Simulation summary

Within B3LYP-D4/C-PCM, the transition state in the aqueous cleavage of the Zr-O bond of Zr(OH)2F-OZr(OH)3 (a cluster model of ZrO2) by acid hydrolysis with H3O⁺ (3 further explicit waters, etchant at 1 mol/L, hydrolysis; at this point: Zr-O breaks) is found to have a d(Zr–O) for the bond to the leaving group of 3.192 Å and a modulus of the imaginary frequency ωi of 107 cm^-1.